Calculated properties

r2SCAN with semicore states gives a Ga atom (bonded to 6 O at 1.88 to 2.34 Å) in InGaZnO4 quenched into the amorphous state at 270 K ps⁻¹ (pristine structure from quench run 4) (remark: such values missed their lab check; a learned potential made the glass; the sign means little, as η is near 1) a ⁷¹Ga quadrupolar coupling constant C_Q of 26.1 MHz.
DFT-r2SCAN predicts that a Ga atom (bonded to 4 O at 1.80 to 1.93 Å) in glassy Ga2O3 (pristine structure from quench run 2) (remark: such values missed their lab check; a learned potential made the glass) has a ⁷¹Ga quadrupolar coupling constant C_Q of 19.6 MHz and an EFG asymmetry parameter η of 0.86.
DFT-r2SCAN predicts that a Ga atom (bonded to 5 O; to 4 O without the defect; 2.51 Å from the defect) at interstitial H (charge -1; as a hydroxyl; nearest metals Ga at 2.3 Å, Zn at 2.4 Å, Ga at 2.5 Å, Ga at 2.6 Å and Ga at 2.7 Å) in amorphous Ga-Zn oxide (Ga:Zn = 5:1) (remark: such values missed their lab check; a learned potential made the glass; metals trap two of the electrons, and in HSE06 such forms are almost never as stable as charge +1; includes a lasting rearrangement of the glass) has a ⁷¹Ga quadrupolar coupling constant C_Q of 15.4 MHz and an EFG asymmetry parameter η of 0.81.
LAK on r2SCAN geometries predicts that a Ga atom (bonded to 4 O at 1.82 to 1.86 Å) (the higher in coupling of 2 such) in amorphous 1:3:2 indium-gallium-zinc oxide (pristine structure from quench run 4) (remark: such values missed their lab check; a learned potential made the glass) has a ⁷¹Ga quadrupolar coupling constant C_Q of 13.4 MHz.
DFT-r2SCAN predicts that a Ga atom (bonded to 5 O; to 6 O without the defect; 2.27 Å from the defect) at an O vacancy (charge +2; the missing O was bonded to 1 In and 2 Ga; nearest metals Ga at 2.1 Å, Ga at 2.3 Å, Ga at 2.5 Å, In at 2.9 Å and Ga at 2.9 Å) in amorphous 1:4:1 indium-gallium-zinc oxide (remark: such values missed their lab check; a learned potential made the glass) has a ⁷¹Ga quadrupolar coupling constant C_Q of 7.9 MHz and an EFG asymmetry parameter η of 0.76.
HSE06 on r2SCAN geometries predicts that a Ga atom (bonded to 4 O; to 5 O without the defect; 2.35 Å from the defect) at an O vacancy (charge 0; the missing O was bonded to 2 In and 1 Ga; nearest metals In at 1.7 Å, In at 1.8 Å, Ga at 2.4 Å, In at 3.0 Å and Ga at 3.4 Å) in amorphous In-Ga-Zn oxide (In:Ga:Zn = 3:2:1) (remark: such values missed their lab check; a learned potential made the glass) has a ⁷¹Ga quadrupolar coupling constant C_Q of -13.1 MHz.